Computed values

Formula & Symmetry & Case & Theory & Remark & Result \\
\hline
U$_{2}$Ge$_{3}$Si$_{3}$ & Pmmm & - & DFT (r2SCAN) & - & net magnetic moment 0.00 μB/atom \\
Co$_{13}$Pt$_{3}$ & P-6m2 & double counting: fixed, kelvin: 600 & r2SCAN+DMFT at 600 K with a fixed double counting, paramagnetic & - & paramagnet's gap by DMFT 0.0 eV \\
LiTbCu2P2 & P-3m1 & - & DFT (r2SCAN) & - & bulk modulus 94 GPa \\
Ni$_{6}$InTe$_{2}$ & I-4m2 & - & r2SCAN+rVV10 & - & bulk modulus 127 GPa \\
TmPtGa$_{5}$(1 0 1) surface & P4/mmm & - & DFT (r2SCAN) & - & work function 3.76 eV \\
HfZr$_{2}$N$_{2}$(2 0 1) surface & C2/m & - & DFT (r2SCAN) & - & surface energy 2.04 J/m2 \\
Bi$_{8}$CuIn$_{3}$Nb$_{4}$O$_{28}$ & P1 & - & DFT (r2SCAN) & the magnetic order is undecided & net magnetic moment 0.05 μB/atom \\
AuSi(0 0 1) surface & Cmcm & sites: 1 & RPA, on RPBE's structures & - & adsorption energy of CO in the RPA -0.17 eV \\
LiPd$_{2}$Ag$_{3}$ & Cmmm & - & DFT (r2SCAN) & - & net magnetic moment 0.00 μB/atom \\
Th$_{5}$PSe$_{4}$ & I4/mmm & - & r2SCAN+rVV10 & - & density 9.71 g/cm³; energy above competing phases 18 meV/atom; cohesive energy 6.36 eV/atom; states at Fermi level 0.64 per eV per atom \\
MgHf$_{2}$Ni$_{9}$ & P4/mmm & point defect $\mathrm{H_{i}}$ & DFT (r2SCAN) & - & binding energy of one added H atom 0.36 eV; volume that one added H atom takes up 1.6 Å³; change of the cell's net moment with one H atom added -0.69 μB \\
BiAuS$_{2}$ & P2$_{1}$/m & - & hybrid DFT (HSE06) & - & calculated band gap 1.65 eV \\
Ag$_{2}$HgSe$_{2}$ & C2/m & - & hybrid DFT (HSE06) & - & calculated band gap 1.20 eV \\
CaIrCu(1 1 0) surface & Imma & - & DFT (r2SCAN) & - & work function 3.36 eV \\
chalcopyrite BeSnP$_{2}$ & - & - & HSE06+D3 & - & calculated band gap 1.55 eV \\
Al5Sb3Te3 & Cm & - & hybrid DFT (HSE06) & - & calculated least direct gap 1.80 eV \\
CoIr$_{2}$(0 0 1) surface & Immm & - & DFT (r2SCAN) & - & work function 4.67 eV \\
In$_{2}$Ir$_{2}$O$_{7}$ & Fd-3m & - & DFT (r2SCAN) & - & bulk modulus 217 GPa \\
HfSnO$_{4}$ & P2/c & - & r2SCAN+rVV10 & - & volume 12.0 Å³/atom \\
LaIr$_{2}$As$_{2}$(1 1 2) surface & P4/nmm & - & r2SCAN+rVV10 & - & surface energy 1.19 J/m2 \\
Ag8CoSn3Te4S8 & Fmm2 & - & r2SCANh & - & largest atomic moment 2.44 μB; magnetisation 0.06 T \\
Sc6TcPd5 & Cmmm & (010) surface & DFT (r2SCAN) & - & work function 3.79 eV \\
Zn$_{2}$Al$_{2}$S$_{5}$(0 0 1) surface & P2$_{1}$ & - & DFT (r2SCAN) & - & adsorption energy of whole H2 in r2SCAN -0.13 eV \\
Ti3P-type Nb3Si & P42/n & (130) surface & DFT (r2SCAN) & - & work function 3.89 eV \\
Ba2In2Sb3 & C2/m & - & DFT (r2SCAN) & - & volume 36.4 Å³/atom \\
Pb$_{2}$Ti$_{3}$O$_{8}$ & C2/m & point defect $\mathrm{Co_{i}}$ & r2SCAN+rVV10, against HSE06's band edges & - & defect's deepest level, from the nearer band edge 1.18 eV \\
SrCuO$_{2}$(O$_{2}$) & P-1 & - & r2SCAN+U+rVV10 & - & net magnetic moment 0.00 μB/atom \\
Ta$_{4}$SiC$_{2}$(10-11) surface & P6$_{3}$/mmc & - & DFT (r2SCAN) & - & work function 3.95 eV \\
Be$_{8}$Si$_{8}$Sb$_{15}$P & C2 & - & HSEsol & - & formation energy 0.00 eV/atom \\
Ba$_{7}$Au$_{4}$P & Cm & - & DFT (r2SCAN) & - & shear modulus 9 GPa; Young's modulus 23 GPa \\
MnBe2Si & I-4m2 & - & DFT (r2SCAN) & - & bulk modulus 151 GPa \\
PbPtTe & P2$_{1}$3 & - & r2SCAN+rVV10 & - & formation energy -0.42 eV/atom \\